Crystal & Space group & Case & Method & Remark & Bond distance r_Si–As (bond with the largest elongation, ε$_{tensile}$ = 20%) [Å] \\
\hline
silicon & Fd$\bar{3}$m & ordered alloy with arsenic at a site fraction x = 1/32 on the silicon sublattice, Si$_{31}$As (I$\bar{4}$3m), uncharged cell, stretched in the [111] direction with all other strains free to relax & r²SCAN & run without spin, though a magnetic state lies lower at the highest stress & 3.812 \\